First-principles data

With GGA-PBEsol, we obtain for self-diffusion along the boundary of an hcp Ru (10-11)[1-210] symmetric tilt bicrystal (remark: the same calculation in r2SCAN missed its lab check; may depend on the cell's width) a migration barrier of the Ru self-interstitial (along [10-1-2]) of 1.14 eV.